zinc-blende InP (F-43m), vacancy-oxygen pair (V_In–O_P), charge -1, spin 1/2, about Cs symmetry, nucleus: P with 3 In at 2.55 Å, with the most spin by HSE06 (remark: the isotropic part lacks core polarization) -> ³¹P Fermi contact hyperfine constant 283 MHz, axial hyperfine parameter b of phosphorus-31 (with A∥ = a + 2b) 238 MHz
Pt on Si's site with added H near the interface of SiO2 on Si0.75Ge0.25(001) strained to Si, 3.4 Å from interface 1 on the Si0.75Ge0.25 side by HSE06 (remark: one site in one model; this method missed its lab check) -> Fermi contact coupling of 195Pt at the atom carrying the most spin, charge state -2 -187.8 MHz
rupture of the Si–N linkage of the Si(NH2)2-NH moiety in a ring-shaped silicon nitride model cluster, Si(NH2)2NH(SiH2NH)3, by H3PO4 in water, 3 added explicit waters, c(etchant) = 1 mol/L, along the associative path by ωB97M-V/SMD//B3LYP-D4 (remark: this method missed its lab check) -> electronic energy of the post-reactive complex measured from the reactants at infinite separation -182.7 kJ mol⁻¹
(100) surface of Si0.5Ge0.5 in the 2×1 reconstruction with one H at each end of every dimer, etch step (*Ge)2(*SiH)Ge• + Cl2(g) → (*Ge)2(*SiH)GeCl + Cl(g) (the dangling bond taking Cl from Cl2), supercell cross-section 1.22 nm² by HSE06-D3(BJ)//r2SCAN+rVV10 (remark: its k-points omit Γ, so the gap may be too wide; one random arrangement of the alloy) -> calculated HOMO–LUMO gap of the thin slab before the step, including surface states 1.24 eV, HOMO level of the slab before the etch step (E_vac = 0) -5.15 eV, slab LUMO energy vs. vacuum before the reaction step -3.92 eV
CuCl(110), reaction Cu(DME)* + Cl* → Cu vacancy + CuCl(DME)(g) (DME = 1,2-dimethoxyethane) at a top Cu atom (originally bonded to 3 Cl), 1.60 nm² cell by r2SCAN+rVV10 (remark: not checked against measurements; the whole slab distorted, so it may not be the real surface) -> energy to desorb the etch product 2.26 eV
Si at the grain boundary of a Σ7 (321)[-111] symmetric tilt bicrystal of bcc W, taking the place of tungsten atoms, 2.66 solute atoms per square nanometre by PBEsol with spin–orbit coupling + Landauer transport (remark: the same calculation in r2SCAN missed its lab check on pure metals' clean boundaries; may not be converged) -> RA_doped − RA_clean 0.44 fΩ m², resistance-area product 1.72 fΩ m², mean reflection coefficient for electrons 57.2 %, G/A (Landauer) 0.3319 ×10¹⁵ S/m²
4H-SiC (P63mc), carbon-aluminum pair (C_Si–Al_Si), lowest formation energy configuration for each q by HSE06 (remark: not checked against measurements) -> minimum principal component of the elastic dipole tensor for q = 0 (positive = expansive) -12.6 eV, intermediate eigenvalue of the elastic dipole tensor in charge state 0 (positive for lattice expansion) -8.3 eV, maximum eigenvalue of the elastic dipole tensor P_ij for q = 0 (positive = expansive) -6.6 eV
amorphous Ga-Zn oxide (Ga:Zn = 1:5), O atom (bonded to 1 Ga and 3 Zn; 2.83 Å from the defect) at an O vacancy holding one H (charge +1; as H on metal; the missing O was bonded to 1 Ga and 2 Zn; nearest metals Ga at 1.8 Å, Zn at 1.9 Å, Zn at 2.4 Å, Zn at 3.3 Å and Zn at 3.6 Å) by r2SCAN (remark: such values missed their lab check; a learned potential made the glass; the sign means little, as η is near 1) -> ¹⁷O quadrupole coupling constant (C_Q) -2.09 MHz, electric field gradient asymmetry parameter 0.96
vapor-phase SiH2Cl2 addition to CrO2Cl2 producing CrO(SiH2ClO)Cl3 by transition-state theory with Eckart tunneling on r2SCAN-D4//ωB97X-D3(BJ) (remark: not checked against measurements; part of the path wasn't followed, so the barrier may be higher; may be far slower at low pressure) -> log₁₀ of the second-order rate constant (cm³ molecule⁻¹ s⁻¹) in the infinite-pressure limit at 100 °C -28.5, log₁₀ of the second-order rate constant (cm³ molecule⁻¹ s⁻¹) in the infinite-pressure limit at 200 °C -25.6, log₁₀ of the second-order rate constant (cm³ molecule⁻¹ s⁻¹) in the infinite-pressure limit at 300 °C -23.7, log₁₀ of the second-order rate constant (cm³ molecule⁻¹ s⁻¹) in the infinite-pressure limit at 400 °C -22.4
gas-phase dissociative ionization e⁻ + TiCl3(OEt) → TiCl3 + OEt⁺ (rearranged) + 2 e⁻ by CCSD(T)//ωB97X-D3(BJ) (remark: not checked against measurements; some of this molecule's thresholds have a large triples correction) -> 0 K thermochemical limit for the reaction 10.67 eV
amorphous In-Ga-Zn oxide (In:Ga:Zn = 2:3:1), Ga atom (bonded to 4 O at 1.84 to 1.87 Å) (the higher in coupling of 2 such), defect-free, quenched sample 5 by HSE06 on r2SCAN geometries (remark: such values missed their lab check; a learned potential made the glass) -> C_Q(⁷¹Ga) -4.8 MHz
reaction Al(iPr-amd)(C2H5)* → Al(iPr-amd)* + C2H5* on Al/Cu-terminated θ-CuAl2(101), iPr-amd: N,N'-diisopropylacetamidinate by RPBE//rev-vdW-DF2 -> forward activation barrier from the adsorbed reactant 0.43 eV
low-cristobalite SiO2 (101) facet terminated by single silanols at 4.9/nm², surface O atom (bonded to Si, and to Mo of the adsorbate; 0.4 Å below the adsorbate-free surface's top heavy atom) beside the adsorbed product of the step O-Mo(NMe2)3* + H2O → O-Mo(NMe2)2(OH)* + HNMe2 (earlier: Mo(NMe2)4 binds at O-H and loses NMe2 as HNMe2), adsorbed at an areal density of 0.61/nm² by r2SCAN+rVV10 (remark: not fully relaxed in its magnetic state; the product may have lower forms) -> interatomic distance between bonded O and Si atoms 1.60 Å, O(surface)-Mo(adsorbate) bond distance 1.92 Å
NiAl (Pm-3m), off-center N on Ni's site by r2SCAN (remark: not checked against measurements) -> formation energy above that of the most favorable N site, at the Ni-rich extreme where the formation energy of a native defect falls to zero 0.04 eV
diffusion of the interstitial O along the coincidence interface of RhAl(110) with O-terminated α-quartz SiO2(0001), matched at 10:6 surface cells, rotated by 0°, SiO2 strained by 0.9% and -1.1% by RPBE (remark: the same calculation in r2SCAN missed its lab check; an idealized interface; metastable, as the host can rebuild around the defect; some host atoms leave their sites in the lowest form) -> diffusion barrier along [001] 1.31 eV, diffusion barrier along [1-10] 1.18 eV, excess migration barrier over bulk for the easiest direction 0.80 eV, migration barrier in the easiest direction minus the bulk's, plus the segregation energy -1.52 eV
amorphous phase of In-Ga-Zn-O with 2:1:3 cation stoichiometry, O atom (neighbours Ga at 1.90 Å (which has 5 O), Zn at 1.99 Å (4 O), Zn at 2.03 Å (4 O), In at 2.61 Å (6 O)), defect-free, melt-quenched sample 1, broadened by 1 eV, energy scale aligned to the experimental peak of ZnO by LAK with a full core hole on r2SCAN geometries (remark: such values missed their lab check; a learned potential made the glass) -> photon energy at which the O K-edge absorption cross section first reaches 0.25 Mb 532.03 eV, spectral centroid E_c of the oxygen K-edge absorption in the range 528 to 548 eV 538.28 eV, energy of the 1st of 3 peaks in the oxygen K-edge X-ray absorption spectrum 534.5 eV, energy of the 2nd of 3 maxima in the oxygen K-edge X-ray absorption spectrum 537.2 eV, E_peak (O K-edge absorption, peak 3 of 3) 545.2 eV